First-principles data

LaCu2InO4(11-20) surface [P-3m1], 9.0 Å thin film by r2SCAN => E_surf 0.62 J/m^2
CaMn2NP [Cmcm], (100) surface, 3.6 Å film by PET-OMat-S (machine-learned potential) => E_surf 1.49 J/m^2
BaZn2Sb2(0 1 0) surface [Pnma], 9.0 Å thin film by PET-OMAD-S (machine-learned potential) => E_surf 0.50 J/m^2
Sr4S3(10-11) surface [R-3m], 10.9 Å thin film by r2SCAN => E_surf 0.88 J/m^2
RhAsTe(1 0 0) surface [Pca21], 9.2 Å thin film by BEEF-vdW (remark: doubtful: it includes the strain energy of another functional's geometry) => E_surf 0.91 J/m^2
CsMoO3 [P21/m], (001) surface, 14.2 Å film by BLYP => E_surf 0.11 J/m^2
Rh4PtAl5(1 1 0) surface [P4/mmm], 4.2 Å thin film by r2SCAN => E_surf 1.98 J/m^2
CoPd4Al5(1 0 1) surface [P4/mmm], 8.7 Å thin film by SevenNet-0 (machine-learned potential) => E_surf 1.65 J/m^2
ordered In0.8Ga0.2P0.6As0.4(1 0 0) surface [Imm2], 8.3 Å thin film by PBEsol => E_surf 0.61 J/m^2
rock-salt lead polonide(1 1 0) surface, 9.3 Å thin film by LDA+SOC (remark: doubtful: it includes the strain energy of another functional's geometry) => E_surf 0.33 J/m^2
CaFeGe2O6 [C2/c], (001) surface, 10.4 Å film by MACE-MPA-0 (machine-learned potential) => E_surf 0.82 J/m^2
Zr2NiAsP(11-20) surface [P63/mmc], 5.7 Å thin film by BEEF-vdW (remark: doubtful: it includes the strain energy of another functional's geometry) => E_surf 1.75 J/m^2